When SnGe (Cm) (+0.5% biaxial strain in the (001) plane) is calculated with PET-OMat-S (machine-learned potential), the ΔE vs. the undeformed cell is 0.226 meV atom⁻¹ and the half-trace of the in-plane stress tensor (compression negative) is 0.305 GPa.
When SnSrO3 (#74) ((001) biaxial strain, ε = -3%) is calculated with PBEsol, the ΔE vs. the undeformed cell is 22.39 meV atom⁻¹ and the half-trace of the in-plane stress tensor (compression negative) is -9.155 GPa.
We ran CHGNet 0.3.0 (machine-learned potential) on IrRu4 (#164) (-1.5% [0001] uniaxial strain) and found that its ΔE vs. the undeformed cell is 2.364 meV atom⁻¹ and its stress along the uniaxial loading direction (positive for tension) is -3.534 GPa.
When rutile SnO2 (#136) ((001) biaxial strain, ε = +2%) is calculated with PET-MAD-S 1.6 (machine-learned potential), the ΔE vs. the undeformed cell is 9.076 meV atom⁻¹ and the half-trace of the in-plane stress tensor (compression negative) is 5.804 GPa.
When TaLaBa2O6 (#148) ((0001)-plane biaxial strain: +2%, cell clamped out of plane) is calculated with PET-OMat-S (machine-learned potential), the ΔE vs. the undeformed cell is 11.36 meV atom⁻¹ and the half-trace of the in-plane stress tensor (compression negative) is 5.200 GPa.
When willemite-II Si3N4 (#220) ((111) biaxial strain, ε = -1.5%) is calculated with GFN1-xTB (tight binding), the ΔE vs. the undeformed cell is 6.449 meV atom⁻¹ and the half-trace of the in-plane stress tensor (compression negative) is -6.711 GPa.
When Ge2Si3 (#8) ((010) biaxial strain, ε = -2%) is calculated with CHGNet 0.3.0 (machine-learned potential), the ΔE vs. the undeformed cell is 4.432 meV atom⁻¹ and the half-trace of the in-plane stress tensor (compression negative) is -1.571 GPa.
We ran PBEsol on delafossite AgLuO2 (#166) (+0.5% [11-20] uniaxial strain) and found that its ΔE vs. the undeformed cell is 0.128 meV atom⁻¹ and its stress along the uniaxial loading direction (positive for tension) is 0.738 GPa.
We ran WC on BaPbTi2O6 (P4/mmm) (-2.25% biaxial strain in the (001) plane) (remark: doubtful: it includes the strain energy of another functional's geometry) and found that its ΔE vs. the undeformed cell is 13.33 meV atom⁻¹.
When MnFe3Pt2Pd2 (Pmmm) (+2.4% uniaxial strain along [100], other dimensions held) is calculated with MACE-MPA-0 (machine-learned potential), the ΔE vs. the undeformed cell is 5.611 meV atom⁻¹ and the stress along the uniaxial loading direction (positive for tension) is 5.211 GPa.
When Zr2PbBaO6 (#25) (+1.5% [001] uniaxial strain) is calculated with vdW-DF, the ΔE vs. the undeformed cell is 1.332 meV atom⁻¹ and the stress along the uniaxial loading direction (positive for tension) is 1.679 GPa.
We ran PBE on hexagonal La2O3 (#164) (+2% [0001] uniaxial strain) and found that its ΔE vs. the undeformed cell is 1.734 meV atom⁻¹ and its stress along the uniaxial loading direction (positive for tension) is 1.837 GPa.